Computed values

According to r²SCAN+rVV10, Mg3Zr3N [Fd-3m] (remark: the magnetic order is undecided) has a total magnetic moment per atom of 0.1 Bohr magnetons per atom. According to r²SCAN+rVV10, SnAl₄O₇ [No. 15] has a total magnetic moment per atom of 0.0 Bohr magnetons per atom. At the DFT-r2SCAN level, AcAl3 [P63/mmc] shows a total magnetic moment per atom of 0.0 Bohr magnetons per atom. According to DFT-r2SCAN, IrSc₃₅Sb₁₈P₁₈ [No. 156] has a total magnetic moment per atom of 0.0 Bohr magnetons per atom.